Calculated properties

Formula & Case & Functional & min. nonbonded d(C···Al), C in adsorbate, Al in surface [angstrom] & Largest-magnitude change in Ru-C bond length on adsorption (signed) [angstrom] & Largest C-C bond length change, adsorbed minus free molecule [angstrom] \\
\hline
RuCp2 adsorbed on bare α-Al2O3(1-102) & coverage 0.82 per nm², intact & r2SCAN+rVV10 & 2.89 & 0.014 & 0.010 \\